Mg2Sc2MnS6, (110)-oriented film, about 10 Å thick (on the ordered crystal's own axes); mBEEF; largest on-site spin moment 4.399 μB
FeIn2Se4 [#82]; BEEF-vdW; largest on-site spin moment 3.274 μB
KRbCoF6 [#216]; rSCAN; largest on-site spin moment 3.448 μB
MgVO3 [#63]; LDA+U; largest on-site spin moment 1.028 μB